Calculated properties

compound	space group	theory	result
Ti5FeCo6	Immm	r2SCAN	Ti 3d PDOS at EF (states/eV/Ti atom) 0.70; Fe 3d PDOS at EF (states/eV/Fe atom) 0.30; Co 3d PDOS at EF (states/eV/Co atom) 0.18
LaAgAl2Si	I4mm	r2SCAN	La 5d PDOS at EF (states/eV/La atom) 0.52; La 4f PDOS at EF (states/eV/La atom) 0.12; Ag 4d PDOS at EF (states/eV/Ag atom) 0.048; Al 3p PDOS at EF (states/eV/Al atom) 0.18; Si 3p PDOS at EF (states/eV/Si atom) 0.29
LaAu7Zn5	Imm2	r2SCAN	La 5d PDOS at EF (states/eV/La atom) 0.87; La 4f PDOS at EF (states/eV/La atom) 0.092; Au 5d PDOS at EF (states/eV/Au atom) 0.072; Zn 3d PDOS at EF (states/eV/Zn atom) 0.008
DyTl3	Pm-3m	r2SCAN	Dy 5d PDOS at EF (states/eV/Dy atom) 0.68; Tl 6s PDOS at EF (states/eV/Tl atom) 0.072; Tl 6p PDOS at EF (states/eV/Tl atom) 0.30
Rb3Tl2O4	C2/c	r2SCAN	Tl 6s PDOS at EF (states/eV/Tl atom) 0.23; Tl 6p PDOS at EF (states/eV/Tl atom) 0.044; O 2p PDOS at EF (states/eV/O atom) 0.21
Y3Co2In3	C2/m	r2SCAN	Y 4d PDOS at EF (states/eV/Y atom) 0.62; Co 3d PDOS at EF (states/eV/Co atom) 0.40; In 5s PDOS at EF (states/eV/In atom) 0.016; In 5p PDOS at EF (states/eV/In atom) 0.26
CoNiP	P4/nmm	r2SCAN	Co 3d PDOS at EF (states/eV/Co atom) 0.19; Ni 3d PDOS at EF (states/eV/Ni atom) 0.12; P 3p PDOS at EF (states/eV/P atom) 0.074
Mg3PtZn	Pmmn	r2SCAN	Pt 5d PDOS at EF (states/eV/Pt atom) 0.18; Zn 3d PDOS at EF (states/eV/Zn atom) 0.008